First-principles data

Compound; Space group; System; Theory; Remark; Result
trigonal Cd1 La2 Pd2 Zn1; #164; -; r²SCAN+rVV10; -; DOS within ~0.4 eV of EF 0.693 states/eV per atom
rhombohedral Nb1 Ni3; #166; -; r2SCAN meta-GGA; -; "DOS within ~0.4 eV of EF 0.769 states/eV per atom; ΔE relative to I4/mmm 37.16 meV/atom"
orthorhombic Nb1 Ta2 W5; #65; -; r2SCAN meta-GGA; -; "DOS within ~0.4 eV of EF 0.528 states/eV per atom; Voigt–Reuss–Hill shear modulus 105.3 GPa; Hill-averaged Young's modulus 279.7 GPa; ν_VRH 0.328; longitudinal wave speed cL in a polycrystal 4.883 km s⁻¹; transverse sound velocity vt of the polycrystalline aggregate 2.471 km s⁻¹"
HfNbF6; P4/mmm; P4/mmm order with 33% unlike pairs; DFT-LDA; -; DOS within ~0.4 eV of EF 0.670 states/eV per atom
trigonal Se8 Sn3 Ta1; #164; -; OFR2; -; DOS within ~0.4 eV of EF 0.217 states/eV per atom
trigonal Sb2 Se6 Sn3; #162; [11-20], [0001] shear strain component = +2.25%; rMGGAC; doubtful: the run may have ended in a false, metastable or unconverged electronic or spin state; DOS within ~0.4 eV of EF 0.120 states/eV per atom
rhombohedral Au1 N4 Sr8; #166; [11-20], [0001] shear strain component = +3.6%; DFT (PBEsol); -; "DOS within ~0.4 eV of EF 0.272 states/eV per atom; strain energy 0.941 meV/atom; shearing stress 0.302 GPa"
trigonal Co1 Ge4; #152; lattice parameters set to RuGe4 values; HSE06 hybrid DFT; -; DOS within ~0.4 eV of EF 0.176 states/eV per atom